Calculated properties

An ordered alloy with Al substituting for 1 of 8 Ga atoms in gallium(III) arsenide in F-43m (electrically neutral F-43m cell of Ga7AlAs8, shear loading along [11-2] on (111), fully relaxed apart from the imposed shear) was studied in DFT (r2SCAN), where its shear stress (true) at 42% applied shear strain equals 6.40 GPa and its shear stress (true) at 45.5% applied shear strain equals 6.24 GPa.